{"compound": "Ti2WNi", "space_group": "Fm-3m", "system": "+1.5% uniaxial strain along [001], other dimensions held", "method": "hybrid DFT (HSE06)", "electronic DOS in a window of about ±0.2 eV centered on the Fermi energy [states/eV per atom]": 0.309, "average electron speed at the Fermi level [10⁵ m/s]": 3.829, "E_strain [meV atom⁻¹]": 3.127, "uniaxial stress (+ tensile, − compressive) [GPa]": 4.621}
{"compound": "Hf5Cd intermetallic", "space_group": "P4/mmm", "system": "-1% uniaxial strain along [100]", "method": "DFT (PBEsol)", "electronic DOS in a window of about ±0.2 eV centered on the Fermi energy [states/eV per atom]": 1.139, "E_strain [meV atom⁻¹]": 0.674, "uniaxial stress (+ tensile, − compressive) [GPa]": -1.172}
{"compound": "CoPt3Ni4 intermetallic", "space_group": "P4/mmm", "method": "WC", "electronic DOS in a window of about ±0.2 eV centered on the Fermi energy [states/eV per atom]": 1.391, "spin polarization P close to the Fermi level [%]": -58.57, "largest on-site spin moment [Bohr magnetons]": 1.893}
{"compound": "La2AuCu intermetallic", "space_group": "Pm", "method": "r²SCAN+D3(BJ)-ATM+SOC", "electronic DOS in a window of about ±0.2 eV centered on the Fermi energy [states/eV per atom]": 0.707, "average electron speed at the Fermi level [10⁵ m/s]": 3.552}
{"compound": "rubidium lithium mercury fluoride RbLiHgF6", "space_group": "P312", "method": "WC", "remark": "doubtful: a missing or small moment may come from starting with too little spin, or none", "electronic DOS in a window of about ±0.2 eV centered on the Fermi energy [states/eV per atom]": 1.129}
{"compound": "TiAl5 intermetallic", "space_group": "C2/m", "method": "WC", "electronic DOS in a window of about ±0.2 eV centered on the Fermi energy [states/eV per atom]": 0.694}
{"compound": "Pd2CuSn4 intermetallic", "space_group": "R-3m", "system": "+5.4% shear strain between [0001] and [1-100]", "method": "AM05", "electronic DOS in a window of about ±0.2 eV centered on the Fermi energy [states/eV per atom]": 0.376}
{"compound": "RhAu intermetallic", "space_group": "I41/amd", "method": "r²SCAN+SOC", "electronic DOS in a window of about ±0.2 eV centered on the Fermi energy [states/eV per atom]": 0.751, "largest on-site spin moment [Bohr magnetons]": 1.014, "maximum absolute m_orb over all atomic sites [Bohr magnetons]": 0.037}
{"compound": "ReZrSeTe3", "space_group": "P3m1", "method": "rev-vdW-DF2", "electronic DOS in a window of about ±0.2 eV centered on the Fermi energy [states/eV per atom]": 0.621}
{"compound": "tin germanide SnGe5", "space_group": "Imm2", "system": "+4.5% biaxial strain in the (010) plane", "method": "DFT-LDA", "electronic DOS in a window of about ±0.2 eV centered on the Fermi energy [states/eV per atom]": 0.059, "E_strain [meV atom⁻¹]": 40.68, "avg. in-plane stress (+ = tension) [GPa]": 5.624}
{"compound": "FeCo4Pd intermetallic", "space_group": "P3m1", "method": "DFT (PBEsol)", "electronic DOS in a window of about ±0.2 eV centered on the Fermi energy [states/eV per atom]": 1.076, "spin polarization P close to the Fermi level [%]": -60.99, "largest on-site spin moment [Bohr magnetons]": 2.415}
{"compound": "ordered ZrW0.5Mo0.5", "space_group": "P4mm", "method": "hybrid DFT (HSE06)", "electronic DOS in a window of about ±0.2 eV centered on the Fermi energy [states/eV per atom]": 0.827}